Q: What does r2SCAN meta-GGA give for wz-GaN with a cation-site Sc concentration of 33.3% ((0001) epitaxial film, -1% biaxial strain, alloy modeled by one Ga32Sc16N48 SQS) (remark: the same calculation in r2SCAN+rVV10 missed its lab check)?
A: The ε∞ (E ⊥ c) is 5.70 and the ε_∞ parallel to c is 5.88.

Task: estimate the r2SCAN meta-GGA result for HfO2:Al (Pca2₁, 6.25% cation-site substitution, 1.56% of O sites vacant for charge balance) ((001) epitaxial film, biaxial strain of -1%, alloy modelled by one Hf30Al2O63 SQS, spatially uniform switching via a tetragonal structure) (remark: the same calculation in r2SCAN+rVV10 missed its lab check; the tetragonal structure is distorted; real films switch at far lower fields).
Answer: intrinsic coercive field from max. dE/dP along the path, forward switching 19.0 MV/cm and homogeneous-switching coercive field from the path's steepest slope, backward 8.8 MV/cm

Q: What does rev-vdW-DF2 give for CH3CCHC(CH2)O_ads on molybdenum (321)?
A: The net Bader charge of the adsorbate is -1.75 e, the ΔWF on adsorption, 1.11 nm² per adsorbate is -0.37 eV and the highest unscaled harmonic adsorbate frequency ω_max is 3026 cm-1.

Q: What does rev-vdW-DF2 give for the band of the Si-C stretch of CH3 bonded to Si (mixed with the wag of SiH2 bonded to C and Si; one mode per cell) at the reacting site after the step SiH3CH3(g) → SiH2CH3* + H* (at an adatom and the nearest rest atom (bare Si and bare Si)) on clean Si(111)-2×2 with adatoms (computational cell 1.5 nm² in area) (remark: not checked against measurements; the product may have lower forms)?
A: The infrared intensity I_⊥ (per cell, field perpendicular to the surface plane) is 10 km/mol.

Q: What does r²SCAN+rVV10 give for the band of the rock of CH3 bonded to N (mixed with the rock of CH3 bonded to C; rock of CH2 bonded to C and N; the higher in wavenumber of 2 such; 5 modes per cell) at the reacting site after the step Hf(NEtMe)4 → Hf(NEtMe)3* + NEtMe* on bare α-quartz SiO2(0001), closed by siloxane bridges (computational cell 1.4 nm² in area) (remark: the product may have lower forms)?
A: The relative contribution of the named vibration to the band is 41 %.

Task: estimate the PBE0-D3(BJ) result for gaseous SiCl3OCH(CH3)2.
Answer: minimum C–H bond length 1.090 Å, maximum carbon–hydrogen bond distance 1.10 Å, C-C distance 1.51 Å, r(C–O) 1.44 Å, r(Si–O) 1.60 Å and minimum Si–Cl bond length 2.020 Å

Task: estimate the r2SCAN meta-GGA result for the (111) coherent twin boundary with an anion twin plane in PbTe (Fm-3m).
Answer: normal displacement across the fault (positive for expansion) 0.141 Å

Q: What does ωB97M-V without VV10//ωB97X-D3(BJ) give for gaseous Se(SiH3) (name: (silyl)selenium) (remark: not checked against measurements)?
A: The orientationally averaged static electronic polarizability is 8.43 Å3.

Task: estimate the HSE06 hybrid DFT result for the C–H complex (C_Si–H_i) in β-Si3N4 (q = 0, S = 1/2, approximate Cs symmetry) (remark: this charge is never the stable one).
Answer: N↑ − N↓ summed over all C atoms 0.61 electrons, N↑ − N↓ summed over all H atoms 0.02 electrons, N↑ − N↓ summed over all N atoms 0.27 electrons and N↑ − N↓ summed over all Si atoms 0.10 electrons

Task: estimate the HSE06 (relaxed in HSE06) result for nitrogen incorporated in place of oxygen in an amorphous Ga-Zn-O network (Ga-to-Zn ratio of 1 to 5) (O site, d(O–Zn) = 1.90, 1.95, 1.99, 2.06 Å in the pristine structure) (remark: a learned potential made the glass; not checked against measurements, and a related check on crystals missed; one site in one model).
Answer: correlation energy U including structural relaxation 0.37 eV

Q: What does HSE06 on r²SCAN geometries give for an O atom (bonded to 3 Ga; 2.66 Å from the defect) at interstitial H (charge +1; as a hydroxyl; nearest metals Ga at 2.3 Å, Ga at 2.5 Å, Ga at 2.5 Å, In at 2.6 Å and Zn at 3.0 Å) in amorphous In-Ga-Zn oxide (In:Ga:Zn = 2:2:1) (remark: such values missed their lab check; a learned potential made the glass)?
A: The oxygen-17 quadrupolar coupling C_Q is 5.76 MHz.

Q: What does r2SCAN meta-GGA give for HfO2 (P21/c) (baddeleyite form with β = 100° and a < b < c, stretched by the same strain in all directions in the (010) plane, thickness unconstrained) (remark: not checked against measurements; in r2SCAN an instability sets in before the peak)?
A: The biaxial σ_ideal (true stress, first peak) is 15.0 GPa, the biaxial engineering strain ε_peak corresponding to the peak stress is 6 % and the σ_ideal/M_biaxial is 0.056.

Task: estimate the r2SCAN meta-GGA result for a Ga dopant on a Zn site (Ga_Zn) in wurtzite ZnO.
Answer: r_min(Ga–O), charge state q = +1 1.86 Å and off-center displacement of Ga (charge state +1) 0.01 Å

Task: estimate the PBEsol on rescaled r²SCAN geometries result for a H interstitial (H_i) in Ni2Al3 (P-3m1) (in equilibrium with H2 at 1 bar, compound phases excluded) (remark: not checked against measurements).
Answer: log10 of the equilibrium concentration of dissolved H in atoms per host atom at 100 °C -6.4, log10 of the equilibrium concentration of dissolved H in atoms per host atom at 400 °C -5.0 and log10 of the equilibrium concentration of dissolved H in atoms per host atom at 800 °C -4.4

Task: estimate the RPBE on rescaled rev-vdW-DF2 geometries result for As substituting for one Sc atom in the outermost atomic layer of Sc-terminated ScSi(010) (axes c < a < b, As relaxes off the site) (remark: the same calculation in rev-vdW-DF2 missed its lab check on pure metals; metastable, as the impurity lies over 1 eV lower away from the site).
Answer: ΔE_sub (As from AsH3(g) − 3/2 H2(g), Sc to Sc(s)) 1.20 eV and segregation energy relative to the equivalent site 4.8 Å below the surface (negative if this site is favored) -1.27 eV

Task: estimate the r2SCAN meta-GGA result for wz-ZnO with a cation-site Mg concentration of 50% ((0001) layer under equibiaxial strain of 0%, one Zn24Mg24O48 special quasi-random cell, domain-wall-free polarity inversion through the h-BN-like layered structure) (remark: the same calculation in r2SCAN+rVV10 missed its lab check; real films switch at far lower fields).
Answer: intrinsic coercive field from max. dE/dP along the path, forward switching 22.3 MV/cm and homogeneous-switching coercive field from the path's steepest slope, backward 22.4 MV/cm